Calculated properties

When an In atom (bonded to 5 O; 3.94 Å from the defect) at an O vacancy (charge 0; the missing O was bonded to 1 In, 2 Ga and 1 Zn; nearest metals Ga at 1.6 Å, In at 1.7 Å, Ga at 2.5 Å, Zn at 2.6 Å and In at 3.8 Å) in amorphous indium gallium zinc oxide with an atomic ratio of In:Ga:Zn = 1:2:1 is calculated with r2SCAN meta-GGA (remark: such values missed their lab check, which had only other elements; a learned potential made the glass), the quadrupole coupling constant C_Q of ¹¹⁵In is 307 MHz and the asymmetry parameter η of the electric field gradient tensor is 0.35.
We ran r2SCAN with semicore states on an In atom (bonded to 6 O at 2.11 to 2.33 Å) in amorphous indium gallium zinc oxide with an atomic ratio of In:Ga:Zn = 3:1:2 (melt-quench model no. 3, without defects) (remark: such values missed their lab check, which had only other elements; a learned potential made the glass) and found that its quadrupole coupling constant C_Q of ¹¹⁵In is -174 MHz.
We ran LAK on r2SCAN geometries on an In atom (bonded to 6 O; 2.69 Å from the defect) at an O vacancy (charge +2; the missing O was bonded to 3 In and 1 Ga; nearest metals In at 2.2 Å, In at 2.3 Å, Ga at 2.3 Å, In at 2.7 Å and In at 3.4 Å) in non-crystalline InGaZnO₄ formed by cooling at 270 kelvin per picosecond (remark: such values missed their lab check, which had only other elements; a learned potential made the glass; the structure isn't a minimum in HSE06) and found that its quadrupole coupling constant C_Q of ¹¹⁵In is -152 MHz.
We ran HSE06 on r2SCAN geometries on an In atom (bonded to 4 O; 3.34 Å from the defect) at an O vacancy holding one H (charge +1; as H on metal; the missing O was bonded to 3 In and 1 Zn; nearest metals In at 1.9 Å, In at 2.5 Å, Zn at 2.6 Å, In at 2.7 Å and In at 3.3 Å) in amorphous indium gallium zinc oxide with an atomic ratio of In:Ga:Zn = 2:1:1 (remark: such values missed their lab check, which had only other elements; a learned potential made the glass; includes a lasting rearrangement of the glass; the sign means little, as η is near 1) and found that its quadrupole coupling constant C_Q of ¹¹⁵In is -247 MHz.